First-principles data

crystal; system; method; remark; max. Ru-P bond length (adsorbate) [Å]; max. F-P bond length (adsorbate) [Å]; d(Ru–H) in the adsorbate [Å]
RuH2(PF3)4* on Al-terminated RuAl(100) precovered with 14.9 Al*/nm²; simulation cell of 1.61 nm² in the surface plane; rev-vdW-DF2; the layer is metastable; 2.26; 1.58; 1.65